- Cu$_4$Al$_3$ (C2/m), +1% biaxial strain in the (001) plane: PET-OMat-S (machine-learned potential) strain energy per atom 1.024 meV per atom, average in-plane stress (σ$_{xx}$ + σ$_{yy}$)/2 (tensile > 0) 1.230 GPa
- CdZn$_4$S$_4$Se (R3m), -3.6% uniaxial strain along [11-20], other dimensions held: Stillinger-Weber (force field) strain energy per atom 10.71 meV per atom, uniaxial normal stress (compression negative) -4.648 GPa
- willemite-II Si$_3$N$_4$, -1.5% biaxial strain in the (111) plane: BLYP strain energy per atom 8.153 meV per atom, average in-plane stress (σ$_{xx}$ + σ$_{yy}$)/2 (tensile > 0) -8.800 GPa
- MgPtTiO$_4$ (Imma), -2% uniaxial strain along [001]: MACE-MPA-0 (machine-learned potential) strain energy per atom 0.661 meV per atom, uniaxial normal stress (compression negative) -0.788 GPa
- SiGe$_3$ (P3m1), -0.75% biaxial strain in the (0001) plane: GGA-PBEsol strain energy per atom 1.515 meV per atom, average in-plane stress (σ$_{xx}$ + σ$_{yy}$)/2 (tensile > 0) -1.447 GPa
- Al$_2$TaNbN$_4$O$_2$ (P1), +2% biaxial strain in the (001) plane, other dimensions held: SevenNet-l3i5+D3(BJ) (machine-learned potential) strain energy per atom 9.942 meV per atom, average in-plane stress (σ$_{xx}$ + σ$_{yy}$)/2 (tensile > 0) 4.819 GPa
- Ag$_2$MgHgAs$_2$S$_6$ (P1), +0.75% uniaxial strain along [100]: r²SCAN strain energy per atom 0.198 meV per atom, uniaxial normal stress (compression negative) 0.416 GPa
- MgCd$_4$Se$_5$ (I-4m2), +2% uniaxial strain along [110], other dimensions held: GGA-PBEsol strain energy per atom 1.815 meV per atom, uniaxial normal stress (compression negative) 1.246 GPa
- HfSTe, freestanding sheet, +0.5% biaxial strain in its plane: MACE-MPA-0 (machine-learned potential) strain energy per atom 0.402 meV per atom, mean in-plane stress (σ$_{xx}$ + σ$_{yy}$)/2 (negative in compression) 0.301 N/m
- MnFeNi6 (P4/mmm), +1.6% biaxial strain in the (001) plane: PET-OMat-S (machine-learned potential) strain energy per atom 3.768 meV per atom, average in-plane stress (σ$_{xx}$ + σ$_{yy}$)/2 (tensile > 0) 3.255 GPa
- GdScO$_3$ (Pnma), +3% biaxial strain in the (001) plane: rigid-ion Morse (force field) strain energy per atom 19.05 meV per atom, average in-plane stress (σ$_{xx}$ + σ$_{yy}$)/2 (tensile > 0) 7.609 GPa
- rhombohedral perovskite LaAlO$_3$, +2% uniaxial strain along [0001]: vdW-DF strain energy per atom 4.691 meV per atom, uniaxial normal stress (compression negative) 6.470 GPa
- Ni3Sn2Sb2 (C2/m), -1.5% uniaxial strain along [001]: MACE-MPA-0 (machine-learned potential) strain energy per atom 1.197 meV per atom, uniaxial normal stress (compression negative) -1.386 GPa
- AgIn (P4/mmm), +1% biaxial strain in the (100) plane, other dimensions held: PET-OMat-S (machine-learned potential) strain energy per atom 1.443 meV per atom, average in-plane stress (σ$_{xx}$ + σ$_{yy}$)/2 (tensile > 0) 1.068 GPa
- WMo$_3$Se$_8$ (Pmm2), +2.25% uniaxial strain along [100]: GFN1-xTB (tight binding) (remark: doubtful: it relaxed to a cell whose proportions differ from the given one's by over 8%) strain energy per atom 3.882 meV per atom, uniaxial normal stress (compression negative) 2.753 GPa
- Hg2Cd2SeSTe2 (Pmm2), -0.5% biaxial strain in the (001) plane: Stillinger-Weber (force field) strain energy per atom 0.291 meV per atom, average in-plane stress (σ$_{xx}$ + σ$_{yy}$)/2 (tensile > 0) -0.313 GPa
- AlBN$_2$ (P3m1), -2% biaxial strain in the (0001) plane: PET-OMAD-S (machine-learned potential) strain energy per atom 12.62 meV per atom, average in-plane stress (σ$_{xx}$ + σ$_{yy}$)/2 (tensile > 0) -12.79 GPa
- SnSi4 (R-3m), +2.4% biaxial strain in the (10-10) plane, other dimensions held: GFN1-xTB (tight binding) strain energy per atom 14.13 meV per atom, average in-plane stress (σ$_{xx}$ + σ$_{yy}$)/2 (tensile > 0) 3.691 GPa
- ScZnAlO$_4$ (R3m), -3% biaxial strain in the (0001) plane: rigid-ion Morse (force field) strain energy per atom 19.80 meV per atom, average in-plane stress (σ$_{xx}$ + σ$_{yy}$)/2 (tensile > 0) -10.46 GPa
- WMo$_3$ (P2/m), +2.4% uniaxial strain along [001]: EAM (force field) strain energy per atom 9.547 meV per atom, uniaxial normal stress (compression negative) 8.015 GPa
- Pb$_2$SeTe (P4mm), -1% uniaxial strain along [001]: GGA-PBEsol strain energy per atom 0.837 meV per atom, uniaxial normal stress (compression negative) -0.885 GPa
- Y$_3$Sc$_2$InN$_6$ (P2/m), +1.5% uniaxial strain along [100]: PET-OMat-S+D3(BJ) (machine-learned potential) strain energy per atom 2.442 meV per atom, uniaxial normal stress (compression negative) 4.012 GPa
- CuPt-ordered InGaSb$_2$ (R3m), -2.25% biaxial strain in the (0001) plane: PET-OMat-S (machine-learned potential) strain energy per atom 9.336 meV per atom, average in-plane stress (σ$_{xx}$ + σ$_{yy}$)/2 (tensile > 0) -2.048 GPa
- TaNbNi$_6$ (Pmm2), -0.75% biaxial strain in the (100) plane: SevenNet-l3i5 (machine-learned potential) strain energy per atom 1.415 meV per atom, average in-plane stress (σ$_{xx}$ + σ$_{yy}$)/2 (tensile > 0) -2.482 GPa
- HfBiCl, freestanding sheet, +3% biaxial strain in its plane: PET-OMat-S (machine-learned potential) strain energy per atom 14.48 meV per atom, mean in-plane stress (σ$_{xx}$ + σ$_{yy}$)/2 (negative in compression) 1.968 N/m
- ZrSi$_2$N$_4$ (Pm), +2% uniaxial strain along [100]: r²SCAN strain energy per atom 2.036 meV per atom, uniaxial normal stress (compression negative) 2.736 GPa
- InAlSb$_2$ (P3m1), +0.5% biaxial strain in the (0001) plane: RPBE strain energy per atom 0.478 meV per atom, average in-plane stress (σ$_{xx}$ + σ$_{yy}$)/2 (tensile > 0) 0.431 GPa
- InGa$_2$AlO$_6$ (R3), +0.5% uniaxial strain along [1-100]: r²SCAN strain energy per atom 0.217 meV per atom, uniaxial normal stress (compression negative) 1.442 GPa
- LaScFe4 (F-43m), +3% uniaxial strain along [001]: PET-OMat-S (machine-learned potential) strain energy per atom 3.829 meV per atom, uniaxial normal stress (compression negative) 2.613 GPa
- CuAu-ordered InGaP2 (P-4m2), +1% biaxial strain in the (001) plane: PET-OMat-S (machine-learned potential) strain energy per atom 1.509 meV per atom, average in-plane stress (σ$_{xx}$ + σ$_{yy}$)/2 (tensile > 0) 0.996 GPa
- Al$_4$PAs$_3$ (Amm2), +2.25% biaxial strain in the (001) plane: GGA-PBE strain energy per atom 7.590 meV per atom, average in-plane stress (σ$_{xx}$ + σ$_{yy}$)/2 (tensile > 0) 2.335 GPa
- In5GaTe4Se2, sheet, +1% biaxial strain in its plane: PET-MAD-S 1.6 (machine-learned potential) strain energy per atom 1.418 meV per atom, mean in-plane stress (σ$_{xx}$ + σ$_{yy}$)/2 (negative in compression) 0.590 N/m